Simulation summary

crystal; case; method; remark; log₁₀ of the net reaction rate per surface site (s⁻¹) at 150 °C, side reactions ignored; log₁₀ of the net reaction rate per surface site (s⁻¹) at 250 °C, side reactions ignored; log₁₀ of the net reaction rate per surface site (s⁻¹) at 350 °C, side reactions ignored
amorphous SiO2 with 4.1 OH per nm²; "reaction [C4H9O3P]H* + HfCp(NMe2)3 → [C4H9O3P]Hf(C5H5)(NMe2)2* + HNMe2 (HfCp(NMe2)3 = (cyclopentadienyl)tris(dimethylamido)hafnium) at a full inhibitor layer of butylphosphonic acid (bound by BuPO3H2 + OH* → PC4H10O3* + H2O; 3.4 per nm²), 1.45 nm² cell, gas at 10 Pa"; transition-state theory on optB88-vdW//r2SCAN+rVV10; "not checked against measurements; from a constrained structure, not a true saddle; one patch of a glass that a learned potential made; the slab has a lower form; the top may be a constrained point on the way into the layer; with estimated vibrations"; 0.9; -0.3; -1.0